When a F interstitial defect in NiAl [Pm-3m] (most stable position, F coordination: 2 Al + 2 Ni) is calculated with r2SCAN meta-GGA, the q_Bader(F) is -0.99 e and the F Bader volume is 8.8 Å3.
When an F atom (in F4HMoO; bonded to Mo; accepting an H bond from O; one of 3 alike) of the adsorbed product of the step O-MoF5* + H2O → O-MoF4(OH)* + HF (earlier: MoF6 binds at O-H and loses F as HF) on α-Al2O3 (0001) (hydroxylated, bridging OH: 15.3 nm⁻²) (at a coverage of 0.73/nm²) is calculated with r2SCAN on r2SCAN+rVV10 geometries (remark: the product may have lower forms; less sure, as electrons probably drifted into a level that the hole pulls down), the net Bader charge of the core-ionized fluorine atom, core-hole charge included is 0.03 e and the adsorbate Bader electron gain in the core-hole state (overstates charge transfer) is 0.24.
When an F atom (bonded to Hf, and to Ti of the surface; one of 4 alike) of intact adsorbed HfF4 on bare TiN(100) (coverage 0.86 per nm²) is calculated with r2SCAN on r2SCAN+rVV10 geometries, the Q_Bader of F (ground state) is -0.76 e, the net Bader charge of the core-ionized fluorine atom, core-hole charge included is -0.04 e and the adsorbate Bader electron gain in the core-hole state (overstates charge transfer) is 0.55.
We ran r2SCAN on r2SCAN+rVV10 geometries on an F atom (in FN; bonded to N; accepting an H bond from O) of reacted NF3 (split into FNO (with O from the slab, with no bond to the surface) and 2 × F (on Si)) on dehydrated a-SiO2 (strained, exposed Si sites, 1.4 free OH nm⁻²) (at a coverage of 0.69/nm²) (remark: one small patch, and a learned potential made the glass; the surface is metastable, as it has a lower form; other products may be lower) and found that its Q_Bader of F (ground state) is -0.47 e.
We ran r2SCAN on r2SCAN+rVV10 geometries on an F atom (bonded to W) of intact adsorbed WF6 on pristine RuAl (110) facet (at a coverage of 1.00/nm²) (remark: partly dissociated, with a bond stretched by over 18%; at best metastable, as a reacted form is lower) and found that its Q_Bader of F (ground state) is -0.60 e, its net Bader charge of the core-ionized fluorine atom, core-hole charge included is 0.03 e and its adsorbate Bader electron gain in the core-hole state (overstates charge transfer) is 0.84.
When an F atom (bonded to Zr of the surface) of reacted WF6 (split into F5W (on O and Zr) and F (on Zr)) on bare monoclinic ZrO2(-111) (coverage 0.75 per nm²) is calculated with r2SCAN on r2SCAN+rVV10 geometries (remark: other products may be lower), the Q_Bader of F (ground state) is -0.68 e, the net Bader charge of the core-ionized fluorine atom, core-hole charge included is 0.03 e and the adsorbate Bader electron gain in the core-hole state (overstates charge transfer) is 0.26.
When F replacing O next to F replacing O in rutile TiO2 (charge +2, atom: F with 3 Ti at 2.11 Å and 3 O at 2.54 to 2.74 Å, part of the defect) is calculated with r2SCAN meta-GGA, the QTAIM atomic charge of F in the ground state is -0.78 e.
We ran r2SCAN on r2SCAN+rVV10 geometries on an F atom (bonded to W; one of 2 alike) of intact adsorbed WF6 on pristine MgO (100) facet (at a coverage of 0.71/nm²) (remark: a bond of the surface opens) and found that its Q_Bader of F (ground state) is -0.56 e.
When F trapped at a vacancy of Ta in TaN [P-62m] (lowest-energy Ta site, F coordinated by 3 Ta and 6 N) is calculated with r2SCAN meta-GGA, the q_Bader(F) is -0.74 e and the F Bader volume is 8.2 Å3.
When an F atom (bonded to 3 Mo of the surface) of the adsorbed product of the step WF5* → WF4* + F* (earlier: WF6 dissociates at its bond to F) on adsorbate-free Mo(110) (at a coverage of 0.89/nm²) is calculated with r2SCAN on r2SCAN+rVV10 geometries (remark: the product may have lower forms), the Q_Bader of F (ground state) is -0.75 e, the net Bader charge of the core-ionized fluorine atom, core-hole charge included is -0.08 e and the adsorbate Bader electron gain in the core-hole state (overstates charge transfer) is 0.37.
We ran r2SCAN on r2SCAN+rVV10 geometries on an F atom (bonded to C; F-C 1.36 Å; one of 4 alike) of intact adsorbed hexafluorobutadiene on adsorbate-free Cu(111) (at a coverage of 1.14/nm²) and found that its Q_Bader of F (ground state) is -0.66 e, its net Bader charge of the core-ionized fluorine atom, core-hole charge included is 0.03 e, its adsorbate Bader electron gain in the core-hole state (overstates charge transfer) is 0.62 and its range of initial-state F 1s core-level shifts among like atoms (max − min) is 0.18 eV.
We ran r2SCAN on r2SCAN+rVV10 geometries on an F atom (in F5W; bonded to W; F-W 1.90 Å; one of 4 alike) of the adsorbed product of the step N-H* + WF6 → N-WF5* + HF on β-Si3N4(0001) with 6.0 NH2 and 6.0 NH per nm² (coverage 0.67 per nm²) (remark: the product may have lower forms) and found that its Q_Bader of F (ground state) is -0.67 e, its net Bader charge of the core-ionized fluorine atom, core-hole charge included is 0.03 e, its adsorbate Bader electron gain in the core-hole state (overstates charge transfer) is 0.23 and its range of initial-state F 1s core-level shifts among like atoms (max − min) is 0.23 eV.
When F migration by the interstitial mechanism in NiSi [Pnma] (on the way F takes a site of Si and pushes that atom out, at the highest saddle for diffusion in three dimensions, F next to 2 Si and 2 Ni) is calculated with r2SCAN meta-GGA, the q_Bader(F) is -0.98 e and the F Bader volume is 8.7 Å3.
We ran r2SCAN on r2SCAN+rVV10 geometries on a surface F atom (bonded to 3 Y; 0.2 Å below the surface's top heavy atom; one of 3 alike) of fluorinated (111) face of bixbyite-structured Y2O3 carrying 3.1 bridging fluorine atoms per square nanometer and found that its Q_Bader of F (ground state) is -0.85 e and its net Bader charge of the core-ionized fluorine atom, core-hole charge included is -0.03 e.
When cleavage through a sheet of interstitial F in the (111) plane of Si [Fd-3m] (1.95 F per nm² or 1 per 4 primitive cells of the plane, neutral cell, cut between atomic planes 2.36 Å apart, with F in the crystal before cleaving) is calculated with r2SCAN meta-GGA, the q_Bader(F) is -0.97 e, the closest F-Si contact is 1.771 Å and the expansion perpendicular to the sheet is 0.20 Å.
We ran r2SCAN meta-GGA on a F interstitial defect next to Sn replacing Hf in baddeleyite-type HfO2 (charge -3, atom: F with 3 Hf at 2.19 to 2.73 Å, 8 O at 2.33 to 2.82 Å and 1 Sn at 2.52 Å, part of the defect) and found that its QTAIM atomic charge of F in the ground state is -0.81 e.
When an F atom (bonded to C; one of 3 alike) of intact adsorbed CF3COOH on bare CoSi2(111), ending in a Si-Co-Si trilayer (coverage 0.91 per nm²) is calculated with r2SCAN on r2SCAN+rVV10 geometries (remark: at best metastable, as a reacted form is lower), the Q_Bader of F (ground state) is -0.66 e, the net Bader charge of the core-ionized fluorine atom, core-hole charge included is 0.05 e and the adsorbate Bader electron gain in the core-hole state (overstates charge transfer) is 0.35.
When an F atom (in CHF2; bonded to C; accepting 2 H bonds from N; one of 2 alike) of reacted CF2 (turned into CHF2 (with H from the slab, on N)) on AlN(0001) with three NH2 and one NH3 per four outermost Al atoms, one on each (at a coverage of 1.00/nm²) is calculated with r2SCAN on r2SCAN+rVV10 geometries (remark: the slab has an unscreened polarization field; other products may be lower), the Q_Bader of F (ground state) is -0.68 e, the net Bader charge of the core-ionized fluorine atom, core-hole charge included is 0.04 e, the adsorbate Bader electron gain in the core-hole state (overstates charge transfer) is 0.33 and the range of initial-state F 1s core-level shifts among like atoms (max − min) is 0.09 eV.
When a F interstitial defect next to Al replacing Zn in InGaZnO4 [P2/m] (Ga and Zn ordered in rows, charge 0, atom: F with 1 Al at 1.83 Å, 1 Ga at 1.90 Å, 1 Zn at 2.11 Å and 3 O at 2.28 to 2.33 Å, part of the defect) is calculated with r2SCAN meta-GGA, the QTAIM atomic charge of F in the ground state is -0.83 e.
When F on S's site in 2H-MoS2 [P63/mmc] (2H polytype, at the measured lattice, charge +1, atom: F with 3 Mo at 2.21 Å and 1 S at 2.80 Å, part of the defect) is calculated with r2SCAN meta-GGA, the QTAIM atomic charge of F in the ground state is -0.71 e.
When an F atom (bonded to Br; F-Br 1.83 Å; one of 2 alike) of gaseous bromine trifluoride (BrF3) (free gas-phase molecule) is calculated with r2SCAN on r2SCAN+rVV10 geometries, the Q_Bader of F (ground state) is -0.54 e and the net Bader charge of the core-ionized fluorine atom, core-hole charge included is 0.07 e.
When N replacing O next to F replacing O in c-In2O3 (charge 0, atom: F with 4 In at 2.24 to 2.53 Å, 4 O at 2.68 to 2.87 Å and 1 N at 2.88 Å, part of the defect) is calculated with r2SCAN meta-GGA, the QTAIM atomic charge of F in the ground state is -0.82 e.